First-principles data

DFT-PBEsol gives interstitial Sb (Sbᵢ) diffusion in rhombohedral perovskite lanthanum aluminium oxide (path: the lowest for long-range travel, charge +3) (remark: rough, as the host's stress is far from linear; a rival form or path lies close; an unconfirmed saddle; not checked against measurements) a migration volume ΔVm = ∂Em/∂P of 5.3 Å3, a strain derivative of the migration barrier for biaxial strain in the (001) plane (tensile positive) of -98 meV/%, a (∂Em/∂ε)_min over orientations, uniaxial stress along [100], tension positive of -73 meV/% and an upper limit over orientations of the slope of hopping barrier versus tensile strain, uniaxial loading along [100] of 77 meV/%. DFT-r2SCAN predicts that interstitial Co (Coᵢ) diffusion in sinoite (disilicon dinitride oxide) (path: the lowest for long-range travel along one line, charge +1) (remark: a rival form or path lies close; not checked against measurements) has a migration volume ΔVm = ∂Em/∂P of 6.8 Å3. RPBE predicts that diffusion of the Ni(Ta)-V(Ta) complex in θ-tantalum(III) nitride (path: the lowest for long-range travel within one plane) (remark: a rival form or path lies close; not checked against measurements) has a migration volume ΔVm = ∂Em/∂P of 1.7 Å3, a strain derivative of the migration barrier for biaxial strain in the (001) plane (tensile positive) of -182 meV/%, a (∂Em/∂ε)_min over orientations, uniaxial stress along [100], tension positive of -103 meV/% and an upper limit over orientations of the slope of hopping barrier versus tensile strain, uniaxial loading along [100] of 13 meV/%. DFT-HSE06 gives interstitial Ge (Geᵢ) diffusion in monoclinic zirconium(IV) oxide (path: the lowest for long-range travel within one plane, charge 0) (remark: a rival form or path lies close; not checked against measurements) a migration volume ΔVm = ∂Em/∂P of 9.7 Å3, a strain derivative of the migration barrier for biaxial strain in the (001) plane (tensile positive) of 196 meV/% and a strain derivative of the migration barrier for uniaxial stress along [100] (tensile strain positive) of -4 meV/%. DFT-PBEsol gives interstitial Pt (Ptᵢ) diffusion in θ-aluminum(III) oxide (path: the lowest for long-range travel along one line, charge +2) (remark: a rival form or path lies close; not checked against measurements) a migration volume ΔVm = ∂Em/∂P of -2.2 Å3, a strain derivative of the migration barrier for biaxial strain in the (001) plane (tensile positive) of 106 meV/% and a strain derivative of the migration barrier for uniaxial stress along [100] (tensile strain positive) of -118 meV/%. DFT-PBEsol gives interstitial Br (Brᵢ) diffusion in boron nitride (BN) (F4̄3m, No. 216) (path: the lowest for long-range travel, charge -1) (remark: a rival form or path lies close; not checked against measurements) a migration volume ΔVm = ∂Em/∂P of -1.4 Å3, a strain derivative of the migration barrier for biaxial strain in the (001) plane (tensile positive), minimum over orientations of 9 meV/%, a strain derivative of the migration barrier for biaxial strain in the (001) plane (tensile positive), maximum over orientations of 73 meV/%, a (∂Em/∂ε)_min over orientations, uniaxial stress along [110], tension positive of -106 meV/% and an upper limit over orientations of the slope of hopping barrier versus tensile strain, uniaxial loading along [110] of 115 meV/%. DFT-HSE06 predicts that interstitial O (Oᵢ) diffusion in zinc blende cadmium(II) telluride (F4̄3m, No. 216) (path: the lowest for long-range travel, charge 0) (remark: a rival form or path lies close; not checked against measurements) has a migration volume ΔVm = ∂Em/∂P of -4.6 Å3, a strain derivative of the migration barrier for biaxial strain in the (001) plane (tensile positive), minimum over orientations of -12 meV/%, a strain derivative of the migration barrier for biaxial strain in the (001) plane (tensile positive), maximum over orientations of 48 meV/%, a (∂Em/∂ε)_min over orientations, uniaxial stress along [110], tension positive of -6 meV/% and an upper limit over orientations of the slope of hopping barrier versus tensile strain, uniaxial loading along [110] of 32 meV/%. DFT-r2SCAN gives interstitial Ni (Niᵢ) diffusion in ZB indium monophosphide (path: the lowest for long-range travel, charge 0) (remark: this method missed its lab check) a migration volume ΔVm = ∂Em/∂P of -0.8 Å3, a strain derivative of the migration barrier for biaxial strain in the (001) plane (tensile positive) of 3 meV/%, a (∂Em/∂ε)_min over orientations, uniaxial stress along [110], tension positive of -25 meV/% and an upper limit over orientations of the slope of hopping barrier versus tensile strain, uniaxial loading along [110] of 29 meV/%. DFT-HSE06 predicts that diffusion of the Ti(Sc)-V(Sc) complex in cubic scandium sesquioxide (path: the lowest for long-range travel, charge -2) (remark: a rival form or path lies close; not checked against measurements) has a migration volume ΔVm = ∂Em/∂P of 6.4 Å3, a strain derivative of the migration barrier for biaxial strain in the (001) plane (tensile positive), minimum over orientations of -288 meV/%, a strain derivative of the migration barrier for biaxial strain in the (001) plane (tensile positive), maximum over orientations of 30 meV/%, a (∂Em/∂ε)_min over orientations, uniaxial stress along [110], tension positive of -162 meV/% and an upper limit over orientations of the slope of hopping barrier versus tensile strain, uniaxial loading along [110] of 48 meV/%.